Crystal; Case; Theory; Remark; Result
w-aluminum nitride; nitrogen vacancy paired with aluminum-site germanium, charge -1, spin 1/2, about Cs symmetry, nucleus: Al with 4 N at 1.86 to 1.90 Å, 5.27 Å from the atom with the most spin, mean of 2 alike; DD-PBE0 on HSE06 geometries; "this charge is never the stable one; the sign means little, as η is near 1"; quadrupole coupling constant CQ(²⁷Al) 2.28 MHz
alpha-alumina; aluminum-site gallium paired with oxygen-site carbon, charge -1, spin 1/2, about C1 symmetry, nucleus: Al with 5 O at 1.88 to 2.05 Å and 1 C at 1.89 Å, 1.89 Å from the atom with the most spin; DD-PBE0 on HSE06 geometries; -; "quadrupole coupling constant CQ(²⁷Al) -15.7 MHz; spin density integrated over the atom's Voronoi cell 0.014 electrons"